At the r2SCAN + one-dimensional multiphonon theory with HSE06 coupling level, a defect pair of an O vacancy defect and Si-site C (Vac_O–C_Si) in alpha-quartz SiO2 (space group #154) (net spin 1 μB at charge +1 and 0 μB at charge 0, in a metastable form at charge 0) (remark: one charge is never the lowest (negative U); one vibration describes it poorly; from an extrapolated curve; other routes probably dominate; such values missed their lab check badly, and real capture can be far faster) shows a direct multiphonon hole capture cross-section at 300 K, charge state 0 of 6.3e-16 cm².

According to r2SCAN+rVV10, the reaction Zn-O + HCl → Zn-Cl + H-O of one molecule with one Zn-O bond in ZnSnO3 in the amorphous state (at one 2 Å bond picked for a low transition state and for a low product, with the attacked Zn bonded to 4 O, and the leaving O to 1 Zn and 2 Sn at angles of 102° and 117° to the bond) (remark: this method missed its lab check on reaction energies; a learned potential made the glass; other bonds change too; the search is unsure in glasses with a metal; the molecule falls apart with no barrier; includes a lasting rearrangement of the glass) has an energy of reaction from the separated gas molecule and glass, negative when energetically favored of -0.62 eV.

According to rev-vdW-DF2, the band of the bend of OH bonded to two Hf (the 5th highest in wavenumber of 6 such; one mode per cell) at the reacting site after the step O-H* + TaCl5 → O-TaCl4* + HCl on (-111) facet of monoclinic HfO2 hydroxylated to 2.3 terminal and 2.3 bridging OH sites per nm² (1.3 nm² cell) (remark: such values missed their lab check in r2SCAN+rVV10; the product may have lower forms; less sure, as it couples to atoms that were held) has a harm. freq. of 791 1/cm.

At the PBE0-D3(BJ)//ωB97X-D3(BJ) level, the homogeneous gas reaction in which Al(CH3)2Cl and TiCl4 swap ligands to yield Al(CH3)Cl2 and Ti(CH3)Cl3 (remark: not checked against measurements; the saddle lies below the separated products; part of the path wasn't followed, so the barrier may be higher) shows a ΔH‡(298 K) from separated reactants on the singlet surface of -2.5 kJ mol⁻¹.

At the CCSD(T)//ωB97X-D3(BJ) level, gaseous In(SiMe3)Cl2 (name: dichloro(trimethylsilyl)indium) (remark: not checked against measurements) shows a first vertical ionization energy of 9.57 eV, an adiabatic ionisation energy of 8.78 eV, an EA (vertical) of 0.51 eV, an adiabatic electron affinity (EA_a) of 1.54 eV and a VDE (anion) of 2.49 eV.

At the LAK on r2SCAN geometries level, a Ga atom (bonded to 5 O at 1.85 to 2.04 Å) in amorphous In-Ga oxide (In:Ga = 1:2) (defect-free, quenched sample 6) (remark: such values missed their lab check; a learned potential made the glass) shows a quadrupole interaction constant C_Q of the ⁷¹Ga nucleus of 12.7 MHz.

At the r2SCAN+rVV10 level, a surface O atom (bonded to 2 Al, and to Si of the adsorbate; 0.2 Å above the adsorbate-free surface's top heavy atom; one of 2 alike) beside the adsorbed product of the step SiCl3* → SiCl2* + Cl* (earlier: Si2Cl6 dissociates at its bond to SiCl3; SiCl3 = trichlorosilyl) on clean α-Al2O3(0001) (coverage 0.73 per nm²) (remark: the product may have lower forms) shows a minimum bond distance r_min(O–Al) of 1.89 angstrom, an O-Al bond length (max) of 2.04 angstrom and an O–Si bond length to the adsorbate of 1.64 angstrom.

According to PBEsol on r2SCAN geometries, vacancy-assisted Hf migration in ZrN (space group #225) (on Zr's site, paired with a vacancy of Zr) (remark: the same calculation in r2SCAN missed its lab check) has an extrinsic diffusion activation energy (fixed vacancy concentration) of 4.64 eV.

According to r2SCAN+rVV10, a PbZr0.5Ti0.5O3(001) thin-film capacitor (polar tetragonal P4mm phase) with TiC(001) electrodes at zero bias (short circuit) (16 cation planes thick, ending in (Zr,Ti)O2 below and PbO above, ordered alloy, rock-salt TiC strained to fit the film, abrupt single-domain model, polarized away from the top interface, planes counted from the interface that the polarization points away from) (remark: not checked against measurements; the electrode is strained by up to 7.7%) has an average cation Bader charge in cation layer 13 of 1.40 e, an average cation Bader charge in cation layer 14 of 2.47 e, an average cation Bader charge in cation layer 15 of 1.39 e and an average cation Bader charge in cation layer 16 of 2.31 e.

At the r2SCAN+rVV10 on rescaled rev-vdW-DF2 geometries level, antisite Sc (Si site, 0.4 Å deep) in Sc-terminated ScSi(010) (axes c < a < b) (remark: the same calculation in rev-vdW-DF2 missed its lab check on pure metals; run without spin, though it may be magnetic; reference state: run without spin, though it may be magnetic) shows an impurity segregation energy, E(this site) − E(same site type 5.4 Å deep) of -0.57 eV.

At the rev-vdW-DF2 level, O2* → 2 O* on Ru(0001) with 3.1 nm⁻² of preadsorbed Me-amd (1.59 nm² cell, Me-amd: N,N'-dimethylacetamidinate) (remark: this method missed its lab check on clean surfaces' barriers; any barrier to entering the layer is left out) shows an E_TS relative to the gas-phase reactant of -2.52 eV.

At the LAK on r2SCAN geometries level, an In atom (bonded to 6 O at 2.09 to 2.34 Å) in In2O3 in the amorphous state (defect-free, quenched sample 6) (remark: such values missed their lab check, which had only other elements; a learned potential made the glass) shows a ¹¹⁵In quadrupolar coupling constant C_Q of 160 MHz.

According to r2SCAN, a free-standing 0.64 nm diameter [001] nanowire of Cu3Al (space group Pmmn) (with the a axis shorter than b, 12 atoms per repeat, as Al3Cu9, 300 K, current along the wire, by projection on atomic spheres) (remark: partly reconstructed from the ideal cut; another spin state competes) has a relative contribution of under-coordinated atoms to the ballistic conductance of 92.0 %.

According to r2SCAN, an O atom (bonded to 3 Ga; 3.49 Å from the defect) at interstitial H (charge -1; as a hydroxyl; nearest metals Ga at 2.3 Å, Ga at 2.4 Å, Ga at 2.4 Å, Zn at 2.7 Å and Ga at 3.1 Å) in amorphous gallium zinc oxide with an atomic Ga:Zn ratio of 5:1 (remark: such values missed their lab check; a learned potential made the glass; metals trap two of the electrons; includes a lasting rearrangement of the glass) has a ¹⁷O quadrupolar coupling constant C_Q of 5.36 MHz and an EFG asymmetry parameter η of 0.49.

At the HSE06 on r2SCAN geometries level, a Ga atom (bonded to 5 O; 2.75 Å from the defect) at interstitial H (charge -1; as H on metal; nearest metals Ga at 1.5 Å, Ga at 2.6 Å, Ga at 2.8 Å, Ga at 3.1 Å and Zn at 3.1 Å) in amorphous Ga-Zn oxide (Ga:Zn = 2:1) (remark: such values missed their lab check; a learned potential made the glass; usually not the lowest form at this charge; includes a lasting rearrangement of the glass) shows a quadrupole interaction constant C_Q of the ⁷¹Ga nucleus of 15.3 MHz.

At the binary-encounter-Bethe (BEB) theory on G0W0 levels//ωB97X-D3(BJ) level, gaseous Ti(GeH3)(NMe2)3 (name: tris(dimethylamido)(germyl)titanium) (remark: not checked against measurements) shows a Maxwellian electron-impact ionization rate coefficient at T_e = 2 eV of 1.6e-15 m³/s, a Maxwellian electron-impact ionization rate coefficient at T_e = 3 eV of 1e-14 m³/s, a Maxwellian electron-impact ionization rate coefficient at T_e = 5 eV of 5.8e-14 m³/s and a Maxwellian electron-impact ionization rate coefficient at T_e = 10 eV of 2.7e-13 m³/s.

According to r2SCAN, an O atom (bonded to 3 Ga; 2.97 Å from the defect) at an O vacancy (charge +2; the missing O was bonded to 2 Ga and 1 Zn; nearest metals Ga at 2.5 Å, Zn at 2.7 Å, Ga at 2.7 Å, Ga at 2.9 Å and Ga at 3.1 Å) in amorphous In-Ga-Zn-O (In:Ga:Zn = 1:2:1) (remark: not checked against measurements; a learned potential made the glass; without the cell's charged background, about 0.2 eV higher per unit of positive charge; with the core hole its sign may differ) has an initial-state O 1s core-level shift (CLS) from the mean O binding energy in the defect-free film of 0.62 eV and an O 1s binding energy shift without final-state effects, relative to the same atom in the absence of the defect of 0.35 eV.

According to r2SCAN+rVV10, the reaction Sn* + 4 F* + Zn(C2H5)2(g) → Sn vacancy + SnF3(C2H5)(g) + ZnF(C2H5)(g) at a top Sn atom (originally bonded to 6 F) on SnF4(001) (1.65 nm² cell) (remark: this method missed its lab check on which materials etch) has an energy change of the overall reaction per etched atom of 3.55 eV.

At the r2SCAN + transition-state theory with a kT/h prefactor level, a vacant oxygen site near the boundary between the Al2O3 overlayer and indium-terminated InP(001) (0.1 Å into the amorphous Al2O3 from interface 1, the upper cation-terminated (001) face of InP against Al2O3, total charge 0, reaction: the O vacancy + H2 → 2 H on its cations) (remark: one path at one site in one model; the products have a lower arrangement; not checked against measurements) shows a common logarithm of the zero-point-corrected back-reaction rate in s⁻¹ at 125 °C of 0.7 and a common logarithm of the zero-point-corrected back-reaction rate in s⁻¹ at 400 °C of 5.9.

According to HSE06, V_O near the a-La2O3/a-HfO2 interface (4.5 Å into the amorphous La2O3 from interface 2, at a site bonded to 4 La) (remark: one site in one model; this method missed its lab check) has an isotropic 139La hyperfine splitting constant of the atom bearing the most spin density, in the +1 charge state of 340.0 MHz.

According to B3LYP-D4/C-PCM, the third transition state in the aqueous cleavage of the Ge-N bond of GeF3-NH2 (a cluster model of the oxidised surface of a nitride of Ge) by F⁻ (3 further explicit waters, etchant at 1 mol/L, associative path; at this point: 2 H transfers) has a Ge–N_LG distance (LG: leaving group) of 1.879 angstrom and an imaginary frequency (absolute value) of 957 1/cm.

According to r2SCAN ΔSCF on r2SCAN+rVV10 geometries, a C atom (in C2H5; bonded to 2 H and C, and to Ti of the surface) of the adsorbed product of the step ZnEt2 → ZnEt* + Et* on bare r-TiO2(110) (rutile phase) (coverage 0.87 per nm²) (remark: not checked against measurements; the product may have lower forms) has a C 1s BE shift relative to C bonded to 3 H and C in isolated gas-phase DEZ of -1.66 eV, an initial-state part of the C 1s shift (relative to C bonded to 3 H and C in gaseous ZnEt2) of 0.71 eV and a ΔBE_fs of C 1s referenced to C bonded to 3 H and C in gaseous ZnEt2 of -2.37 eV.

At the r2SCAN with HSE06 band edges level, a Pd interstitial defect (Pd_i) in FeSi-type RuSi (space group #198) (remark: an unsure finite-size correction; a lower state may be missing; this method missed its lab check on levels) shows a zero-phonon line (ZPL) for hole capture at q = -1 of 0.48 eV.

According to RPBE, diffusion of the pair of substitutional Ni and a vacancy on Si sites along the (114)[1-10] symmetric tilt grain boundary in C11b MoSi2 (remark: not checked against measurements; may be too low, as the bulk's cell is small) has a migration barrier in the easiest direction minus the bulk's, plus the segregation energy of -3.64 eV.